First-principles data

HSE06 hybrid DFT predicts that an H-containing Si vacancy near the interface of Si$_{4}$O$_{5}$N$_{2}$ on (001) Si (1.0 angstroms inside the silicon from interface 1) (remark: one site in one model; the defect moves or rebonds away from this site; not checked against measurements) has a binding energy with respect to the hydrogen interstitial 5.5 Å deep in the silicon (positive when bound) for a Fermi level at the silicon conduction band edge of 2.30 eV.